compound & case & theory & ½ΔP on switching, c-axis component [μC/cm²] & average anion displacement during polarization switching, measured against the cations [Å] & average dynamical charge per anion along the switching path [e] \\
\hline
wurtzite GaN with Gd on 8.33% of the cation sites & (0001) film at +2% biaxial strain, one quasi-random Ga44Gd4N48 cell, uniform polarization reversal through the layered hexagonal structure & r2SCAN+rVV10 & 119.2 & 1.185 & -3.05 \\